First-principles data

According to rev-vdW-DF2, the reaction Mo((CH3)3CNH)(NH3)* → Mo((CH3)3CNH)(NH2)* + H* on Mo/N-terminated β-Mo2N(001) (remark: this method missed its lab check; the program warned about an electronic state) has an activation barrier from the adsorbed reactant of 0.54 eV. At the r²SCAN level, Hf on C's site in C [Fd-3m] (net spin 1 μB at charge +1 and 0 μB at charge 0) (remark: the carrier changes its orbital on the way; from an extrapolated curve; such barriers missed their lab check, and real ones can be far lower) shows a classical capture barrier from the configuration-coordinate curves (hole capture at charge 0) of 0.01 eV.